First-principles data

Q: What does HISS give for Sr on Hf's site in monoclinic HfO2 (space group P21/c) (net spin 0 μB at charge 0 and 1 μB at charge -1, in a metastable form at charge 0) (remark: one charge is never the lowest (negative U); from an extrapolated curve; such values missed their lab check)?
A: The relaxation energy (charge 0, from the geometry of charge -1) is 3.04 eV and the Huang Rhys factor (charge 0, from the geometry of charge -1) is 64.